Calculated properties

Formula  Space group  Case  Functional  Result
V2RuB2(111)  Cmmm  -  r²SCAN  work function φ 4.88 eV
Cu3Be(101)  P4/mmm  -  r²SCAN  work function φ 4.60 eV
BaYAgTe3  Cmcm  -  r2SCAN+rVV10  magnetic moment 0.00 μ_B/atom
TiCuSi  Pnma  (013) surface  r²SCAN  surface energy σ 2.07 J m⁻²